{"formula": "ScRhPt2", "sg": "P4/mmm", "case": "+1% uniaxial strain along [100]", "xc": "PET-OMat-S (machine-learned potential)", "strain energy E_s [meV atom⁻¹]": 0.839, "σ_uniaxial (tensile > 0) [GPa]": 1.738}
{"formula": "MgCdSe2", "sg": "P-4m2", "case": "-3.6% biaxial strain in the (001) plane, other dimensions held", "xc": "DFT (LDA)", "strain energy E_s [meV atom⁻¹]": 26.46, "average in-plane stress (σ_xx + σ_yy)/2 (tensile > 0) [GPa]": -4.735}
{"formula": "BeNaAgSiSe4", "sg": "I-4", "case": "uniaxial strain ∥ [110]: -0.8%", "xc": "DFT (PBEsol)", "strain energy E_s [meV atom⁻¹]": 0.108, "σ_uniaxial (tensile > 0) [GPa]": -0.195}
{"formula": "Ga2Se2Te", "sg": "I41md", "case": "+4.5% biaxial strain in the (100) plane", "xc": "DFT (LDA)", "strain energy E_s [meV atom⁻¹]": 18.84, "average in-plane stress (σ_xx + σ_yy)/2 (tensile > 0) [GPa]": 2.310}